Simulation summary

| Formula | Functional | Remark | Activation energy relative to the separately adsorbed reactants [eV] |
|---|---|---|---|
| CH<sub>3</sub>C(C)CH* + O* → CH<sub>3</sub>C(C)C* + OH* step on the (0001) surface of Ru | rev-vdW-DF2 | this method missed its lab check | 1.73 |
| CH<sub>3</sub>C(O)CC(CH<sub>3</sub>)O* + O* → CH<sub>3</sub>C(O)CC(CH<sub>2</sub>)O* + OH* step on the (110) surface of Mo | r2SCAN+rVV10//rev-vdW-DF2 | the same calculation in rev-vdW-DF2 missed its lab check | 1.26 |